Simulation summary

Compound & Symmetry & Case & Functional & Result \\
\hline
Sb$_3$B$_5$O$_{12}$ & Cm & - & PBE & density 1.32 g/cm³; energy above competing phases 50 meV/atom; cohesive energy 5.78 eV/atom \\
Ta$_3$NaBS$_4$ & Pm & - & r2SCAN & density 7.09 g/cm³; energy above competing phases 30 meV/atom; states at Fermi level 0.25 per eV per atom \\
Al$_3$InO$_3$N$_2$ & P6$_3$mc & - & r2SCAN & density 4.71 g/cm³; energy above competing phases 107 meV/atom; cohesive energy 5.59 eV/atom \\
Ta$_2$YB$_2$C & I4/mmm & - & r2SCAN & density 9.37 g/cm³; cohesive energy 6.92 eV/atom; states at Fermi level 0.38 per eV per atom \\
Sr$_3$Sc$_3$B$_5$O$_{15}$ & R3 & - & r2SCAN & density 3.84 g/cm³; energy above competing phases 30 meV/atom; cohesive energy 6.69 eV/atom \\
Zn$_2$Mg$_2$CsP$_3$ & Pmmm & - & r2SCAN & density 3.63 g/cm³; energy above competing phases -17 meV/atom; cohesive energy 2.79 eV/atom \\
ThLi$_2$O$_3$ & Immm & - & r2SCAN & density 6.40 g/cm³; cohesive energy 5.81 eV/atom \\
tetragonal SnRhMn$_2$ & - & - & r2SCAN+rVV10 & density 8.89 g/cm³; energy above competing phases -21 meV/atom; cohesive energy 4.42 eV/atom; states at Fermi level 0.41 per eV per atom \\
PdMnCs$_2$F$_6$ & Fm$\bar{3}$m & - & r2SCAN & density 5.42 g/cm³; cohesive energy 3.93 eV/atom \\
cubic quadruple perovskite Mn$_7$LaO$_{12}$ & - & - & r2SCAN & density 5.73 g/cm³; energy above competing phases 5 meV/atom; cohesive energy 5.35 eV/atom; states at Fermi level 0.15 per eV per atom \\
RuBr$_2$F$_2$ & Cmmm & - & r2SCAN+rVV10 & density 5.10 g/cm³; energy above competing phases -58 meV/atom; cohesive energy 3.49 eV/atom \\
Zr$_2$IBrCl$_2$ & Pm & - & r2SCAN+rVV10 & density 5.11 g/cm³; energy above competing phases 26 meV/atom; cohesive energy 4.56 eV/atom \\
Li2Eu2BiSb & P21/m & - & r2SCAN & density 6.68 g/cm³; energy above competing phases 1 meV/atom; cohesive energy 3.10 eV/atom; states at Fermi level 0.10 per eV per atom \\
FeBrF & P2$_1$/c & - & r2SCAN+rVV10 & density 4.50 g/cm³; energy above competing phases 44 meV/atom; cohesive energy 3.93 eV/atom \\
RuFeSr$_2$O$_6$ & P$\bar{1}$ & - & r2SCAN+U & density 5.89 g/cm³; energy above competing phases -60 meV/atom \\
Pt$_4$RbP & P4/n & without spin polarization & r2SCAN & density 9.18 g/cm³; cohesive energy 4.72 eV/atom; states at Fermi level 0.272 per eV per atom \\